Calculated properties

At the r2SCAN+D3(BJ) level, CdSiS3 [R-3, No. 148] shows a lowest optical phonon at the zone centre (negative if imaginary) of 58.61 cm⁻¹.